{"compound": "PdPt7Ge4Si4", "space_group": "#8", "method": "LDA", "density of electronic states g(E) within roughly 0.4 eV on either side of the Fermi level [states/eV per atom]": 0.255, "mixing energy relative to Pd2GeSi and Pt2GeSi in the Cm structure [meV/atom]": -10.11}
{"compound": "HfSTe", "space_group": "#156", "method": "PBEsol", "density of electronic states g(E) within roughly 0.4 eV on either side of the Fermi level [states/eV per atom]": 0.216}
{"compound": "TiTa2Co9", "space_group": "P4/mmm", "system": "Ni substituting for Co (site 4 of 4), 11.1% Ni", "method": "PBEsol", "density of electronic states g(E) within roughly 0.4 eV on either side of the Fermi level [states/eV per atom]": 1.078}
{"compound": "ordered W0.5Mo0.5Ru3", "space_group": "#38", "system": "with -4.5% equibiaxial strain applied parallel to (11-20)", "method": "r2SCAN", "density of electronic states g(E) within roughly 0.4 eV on either side of the Fermi level [states/eV per atom]": 0.869}
{"compound": "ordered Hf0.25Zr0.25Ti0.5N", "space_group": "#119", "method": "PBEsol", "density of electronic states g(E) within roughly 0.4 eV on either side of the Fermi level [states/eV per atom]": 0.394}
{"compound": "HfWO4", "space_group": "#7", "method": "LDA", "density of electronic states g(E) within roughly 0.4 eV on either side of the Fermi level [states/eV per atom]": 0.357}
{"compound": "Au3Cu", "space_group": "#123", "system": "Pd_Au (site 1 of 2), +1.5% (001) epitaxial strain, dopant fraction 1/24", "method": "PBE", "density of electronic states g(E) within roughly 0.4 eV on either side of the Fermi level [states/eV per atom]": 0.287}
{"compound": "alpha-Ta5Si3", "space_group": "#140", "method": "LDA", "density of electronic states g(E) within roughly 0.4 eV on either side of the Fermi level [states/eV per atom]": 0.361}
{"compound": "NbWS2Se2", "space_group": "#187", "system": "Ta_Nb, 1 of 4 replaced", "method": "GFN1-xTB (tight binding)", "density of electronic states g(E) within roughly 0.4 eV on either side of the Fermi level [states/eV per atom]": 0.537}
{"compound": "ordered Ta0.75Nb0.25S2", "space_group": "#12", "system": "P_S (site 3 of 4), 6.25% P substitution", "method": "PBE+D3(BJ)", "density of electronic states g(E) within roughly 0.4 eV on either side of the Fermi level [states/eV per atom]": 0.443}
{"compound": "ordered Mg0.625Hg0.375", "space_group": "#193", "system": "Ga_Hg, 1 of 12 replaced", "method": "PBE", "remark": "doubtful", "density of electronic states g(E) within roughly 0.4 eV on either side of the Fermi level [states/eV per atom]": 0.308}
{"compound": "TiNb2TaC4", "space_group": "#10", "system": "neutral Nb_Ta, 32-atom supercell", "method": "PBE", "density of electronic states g(E) within roughly 0.4 eV on either side of the Fermi level [states/eV per atom]": 0.341}
{"compound": "Ni3AgCu2Sn2", "space_group": "Cmmm", "system": "Zn substituting for Cu (next to 8 Ni and 4 Sn), 12.5% Zn", "method": "PBE", "density of electronic states g(E) within roughly 0.4 eV on either side of the Fermi level [states/eV per atom]": 0.494}
{"compound": "SbTe2", "space_group": "#164", "method": "r2SCAN+D3(BJ)", "density of electronic states g(E) within roughly 0.4 eV on either side of the Fermi level [states/eV per atom]": 0.530}
{"compound": "YAl2", "space_group": "Fd-3m", "system": "Pb substituting for Al, 1 in 16", "method": "PBE", "density of electronic states g(E) within roughly 0.4 eV on either side of the Fermi level [states/eV per atom]": 0.465}
{"compound": "TiTa3C3", "space_group": "#160", "system": "P_C (site 1 of 3), 16.7% P substitution", "method": "r2SCAN", "density of electronic states g(E) within roughly 0.4 eV on either side of the Fermi level [states/eV per atom]": 0.355}
{"compound": "cubic Laves phase HfV2", "method": "AM05", "remark": "doubtful", "density of electronic states g(E) within roughly 0.4 eV on either side of the Fermi level [states/eV per atom]": 1.937}
{"compound": "Nb2C", "space_group": "#164", "system": "B_C, -1% (0001) epitaxial strain, dopant fraction 1/9", "method": "r2SCAN", "density of electronic states g(E) within roughly 0.4 eV on either side of the Fermi level [states/eV per atom]": 0.427}
{"compound": "Co3NiSi8", "space_group": "#221", "system": "neutral Ni_Co, 24-atom supercell", "method": "LDA", "density of electronic states g(E) within roughly 0.4 eV on either side of the Fermi level [states/eV per atom]": 0.234}
{"compound": "ordered CoAgSi0.5Ge1.5", "space_group": "#6", "method": "PBE", "density of electronic states g(E) within roughly 0.4 eV on either side of the Fermi level [states/eV per atom]": 0.434}
{"compound": "PtPdTe4", "space_group": "#10", "system": "neutral Pt_i, 24-atom supercell", "method": "PBE", "density of electronic states g(E) within roughly 0.4 eV on either side of the Fermi level [states/eV per atom]": 0.444}
{"compound": "ReSSe", "system": "2D form", "method": "LDA", "density of electronic states g(E) within roughly 0.4 eV on either side of the Fermi level [states/eV per atom]": 0.542}
{"compound": "BeGeCTe", "space_group": "I212121", "system": "neutral Te vacancy, under +3% of biaxial strain in the (010) plane (on the ordered crystal's own axes), 32-atom cell", "method": "PBE", "remark": "doubtful: the average over energy may be far from the value at the Fermi level itself, and can even change the other way", "density of electronic states g(E) within roughly 0.4 eV on either side of the Fermi level [states/eV per atom]": 0.231}
{"compound": "ordered Zr0.25Ti0.75Si", "space_group": "#6", "system": "neutral Zr_Ti (site 2 of 3), 32-atom supercell", "method": "r2SCAN", "remark": "doubtful: the average over energy may be far from the value at the Fermi level itself, and can even change the other way", "density of electronic states g(E) within roughly 0.4 eV on either side of the Fermi level [states/eV per atom]": 0.355}